{"formula": "BaSrAlGe", "sg": "Amm2", "xc": "DFT (r2SCAN)", "volume [Å³/atom]": 33.6}
{"formula": "tetragonal Ba2TaO4 (barium tantalum oxide)", "sg": "I4/mmm", "xc": "r2SCAN+D3(BJ)", "volume [Å³/atom]": 15.9}